protolytic elimination of HCl from Sc(CH₃O)Cl₂ + CH₃OH to form Sc(CH₃O)₂Cl in the gas phase by collision-limit rate theory on CCSD(T)//ωB97X-D3(BJ) (remark: the same calculation in ωB97M-V missed its lab check on rates; no saddle was found, and the real rate may be far lower; the pair may be trapped as a complex) → log10 of an upper limit on the rate constant (cm³ molecule⁻¹ s⁻¹) at 100 °C in the high-pressure limit -13.6, log10 of an upper limit on the rate constant (cm³ molecule⁻¹ s⁻¹) at 200 °C in the high-pressure limit -12.9, log10 of an upper limit on the rate constant (cm³ molecule⁻¹ s⁻¹) at 300 °C in the high-pressure limit -12.3, log10 of an upper limit on the rate constant (cm³ molecule⁻¹ s⁻¹) at 400 °C in the high-pressure limit -12.0